DFT results

1. the gas-phase dissociation NbBr5 → NbBr4 + Br: B2GP-PLYP-D3(BJ)//ωB97X-D3(BJ) (remark: not checked against measurements) bond cleavage energy at 0 K 2.39 eV
2. bare tungsten(110), reaction HfCl4 → HfCl3* + Cl* at a full inhibitor layer of (dimethylamino)trimethylsilane (bound by SiMe3(NMe2) → SiC5H14N* + ½ H2; 2.0 per nm²), 1.48 nm² cell: rev-vdW-DF2//r²SCAN+rVV10 (remark: not checked against measurements; the inhibitors move aside, over an unknown barrier; the top may be a constrained point on the way into the layer) ΔETS (vs. separated reactants) 0.13 eV, ΔETS = ETS(with inhibitor) − ETS(without inhibitor), best site on each surface 2.75 eV
3. aqueous cleavage of the Ge-Si bond of Ge(OSiH3)(SiH3)2-SiH3 (a cluster model of SiGe under its native oxide) by F⁻, 3 further explicit waters, etchant at 1 mol/L, associative path: ωB97M-V/SMD//B3LYP-D4 (remark: this method missed its lab check) electronic energy ΔE of the prereaction complex referenced to the free reactants -51.5 kJ/mol, ΔEel (separated reactants → INT1 adduct) -43.5 kJ/mol, electronic energy of the second transition state relative to the separated reactants (Ge-O forms and Ge-Si breaks) 74.2 kJ/mol, ΔEel(separated reactants → IM2, bond broken and new group on the central atom) 69.7 kJ/mol, electronic energy of TS3 (H transfer) relative to the separated reactants 87.7 kJ/mol, relative electronic energy of the product complex (separated reactants set to zero) -51.4 kJ/mol
4. β-Si3N4 [P63/m], Pt on Si's site, charge +1, spin 1/2, about Cs symmetry, nucleus: Pt with 4 N at 1.84 to 2.00 Å, part of the defect and with the most spin: DD-PBE0 on HSE06 geometries (remark: transition-metal guests' couplings missed their lab check; much of the isotropic part may be the PAW potential's error; the orbital term is left out, and may be large) isotropic hyperfine interaction a_iso with platinum-195 -782 MHz
5. isolated neutral Hg–Pb diatomic system, lowest electronic state found, classical scattering by the repulsive part of the potential, by centre-of-mass energy: scalar-relativistic LDA (remark: not checked against measurements) σMT(E = 100 eV) 6.25 Å², σMT(E = 300 eV) 4.19 Å², σMT(E = 1000 eV) 2.47 Å², σMT(E = 3000 eV) 1.42 Å²
6. bare Si(100), with buckled dimers (p(2×2)), C atom (bonded to 3 H and N; C-N 1.46 Å) of intact adsorbed HfCp(NMe2)3, coverage 0.85 per nm²: HSE06 ΔSCF on r²SCAN+rVV10 geometries (remark: not checked against measurements; partly dissociated, with a bond stretched by over 18%) XPS C 1s chemical shift referenced to C bonded to 3 H and one N in gaseous tris(dimethylamido)cyclopentadienylhafnium -0.19 eV
7. gas-phase dissociative ionization e⁻ + Ru(PhEt)(chd) → Ru(chd) + PhEt⁺ + 2 e⁻, PhEt: ethylbenzene, chd: 1,3-cyclohexadiene: ωB97M-V//ωB97X-D3(BJ) (remark: not checked against measurements) 0 K thermochemical threshold energy 11.73 eV
8. OH/H-terminated Si0.5Ge0.5(100) (OH on Si and H on Ge in each dimer, alternating sides of the row), etch step (*Ge)2(*GeH)Si(OH) + HBr(g) → (*Ge)2(*GeH)SiBr + H2O(g) (HBr replacing OH), at the Si that starts bonded to O at 1.66, Ge at 2.39, Ge at 2.39 and Ge at 2.46 Å, whose 1.66 Å bond breaks, 1.22 nm² cell: transition-state theory on rev-vdW-DF2//r²SCAN+rVV10 (remark: r2SCAN+rVV10 missed its lab check on barriers; one random arrangement of the alloy) log10 of the reaction rate per free site in s⁻¹ from the gas phase at 1 Torr and 25 °C -2.0, log10 of the reaction rate per free site in s⁻¹ from the gas phase at 1 Torr and 250 °C -0.3, log10 of the reaction rate per free site in s⁻¹ from the gas phase at 1 Torr and 600 °C 0.7, log10(k/s⁻¹) for barrier crossing from the adsorbed state at 25 °C 1.4, log10(k/s⁻¹) for barrier crossing from the adsorbed state at 250 °C 6.1, log10(k/s⁻¹) for barrier crossing from the adsorbed state at 600 °C 8.5
9. amorphous In-Ga-Zn oxide (In:Ga:Zn = 2:2:1), O atom (of a hydroxyl; neighbours In at 2.17 Å (which has 6 O), In at 2.24 Å (6 O), In at 2.28 Å (6 O); H at 0.988 Å; 0.99 Å from the defect) at interstitial H (charge +1; as a hydroxyl; nearest metals In at 2.3 Å, Ga at 2.6 Å, In at 2.6 Å, In at 2.7 Å and Ga at 2.9 Å): r²SCAN with half a core hole (remark: such values missed their lab check; a learned potential made the glass) change in oxygen K-edge X-ray absorption onset energy from that of the same atom without the defect 1.97 eV, ΔE_centroid (O K-edge XAS, relative to the same atom without the defect) 1.57 eV
10. the gas-phase ion-pair formation e⁻ + BH(NH2)2 → BH(NH2)⁺ + NH2⁻ + e⁻: PBE0-D3(BJ)//ωB97X-D3(BJ) (remark: not checked against measurements) 0 K thermochemical threshold energy 11.89 eV
11. CH3OH(a) → CH3(a) + OH(a) on the rhodium (111) surface: rev-vdW-DF2 (remark: this method missed its lab check) ETS − EIS, with the adsorbed reactant as initial state 1.83 eV, apparent activation barrier, referenced to the gas-phase reactant 1.17 eV
12. ruthenium aluminide (RuAl) [Pm-3m], V substituting for Al at the (112) antiphase boundary, with a shift of 1/2[11-1], after sliding sideways from the ideal structure: PBEsol on r²SCAN geometries (remark: not checked against measurements) ΔE_seg (site adjacent to the fault plane, nearest position, negative = segregation favored) -0.023 eV
13. Al(111) with 0.9×10¹⁴ Cl/cm² on its terrace, etch step *Al + *Cl → AlCl(g) (the Al is an adatom, and takes Cl from the terrace), 1.10 nm² cell: RPBE//r²SCAN+rVV10 (remark: not checked against measurements; the saddle may be that of another motion) ΔE‡ 0.04 eV, reverse activation energy from the adsorbed products 0.09 eV, Ea,overall (largest rise from any state to a later one, incl. desorption) 0.62 eV
14. single Pt atom on freestanding 1T-PtSe2 monolayer with two Se vacancies at nearest sites on opposite faces: RPBE on r²SCAN+rVV10 geometries (remark: not checked against measurements; leaving the opening costs more) through-sheet diffusion barrier from where the atom lands 1.79 eV
15. non-crystalline In-Zn oxide of metal composition In:Zn = 1:1, O atom (bonded to 3 In and 1 Zn at 1.92 to 2.26 Å), defect-free, quenched sample 4: HSE06 on r²SCAN geometries (remark: such values missed their lab check; a learned potential made the glass; the sign means little, as η is near 1) C_Q(¹⁷O) -1.87 MHz
16. Ga-terminated GaAs(001)/Al2O3 heterostructure, model's 23 Al atoms bonded to four O in the amorphous Al2O3 in a stack: PBEsol on HSE06 geometries (remark: atoms' shifts narrowly missed their lab check; one small model of the interface; the frozen core made Al's shifts 12% off in test molecules) average initial-state aluminum 2p core-level binding energy shift with respect to the mean line position within the amorphous Al2O3 -0.17 eV, initial-state Al 2p XPS shift (minimum, referenced to the average peak position inside the amorphous Al2O3 film) -1.36 eV, maximum initial-state Al 2p binding energy minus the corresponding average inside the amorphous Al2O3 0.47 eV